DFT results

Ni(CH2CHCH2)2* → Ni(CH2CHCH2)* + CH2CHCH2* step on a mixed Al/Ni-terminated NiAl(110) slab carrying 10.7 co-adsorbed H per nm², supercell area of 0.94 nm²; optB88-vdW//rev-vdW-DF2 (remark: the same calculation in rev-vdW-DF2 missed its lab check on clean surfaces' barriers; the layer rearranges into a higher form than its reference, and a lower one may exist); activation barrier from the adsorbed reactant: 0.00 eV; energy of the transition state relative to the gas-phase reactant: -0.93 eV; energy of the transition state less that on the clean surface, both relative to the gas: 0.03 eV
Rh(Me-amd)(CO)2* → Rh(CH3NC(CH3)NCH2)(CO)2* + H* on Rh(111) with 10.2 Si nm⁻² preadsorbed, 1.57 nm² cell, Me-amd: N,N'-dimethylacetamidinate; optB88-vdW//rev-vdW-DF2 (remark: the same calculation in rev-vdW-DF2 missed its lab check on clean surfaces' barriers; the surface itself rearranges); activation barrier from the adsorbed reactant: 1.40 eV
the reaction H2O2* → OOH* + H* on Ir(111) precovered with 7.8 CO per nm², 1.03 nm² cell; RPBE//rev-vdW-DF2 (remark: the layer rearranges into a higher form than its reference, and a lower one may exist; the reactant is unbound in this method, so this means little); activation barrier from the adsorbed reactant: 0.70 eV
reaction AlH2(CH3)* → AlH2* + CH3* on Al-terminated D0₂₃-ZrAl3(110); optB88-vdW//rev-vdW-DF2 (remark: the same calculation in rev-vdW-DF2 missed its lab check; the top lies below the separated reactants or products); activation barrier from the adsorbed reactant: 0.53 eV; energy of the transition state relative to the gas-phase reactant: -1.63 eV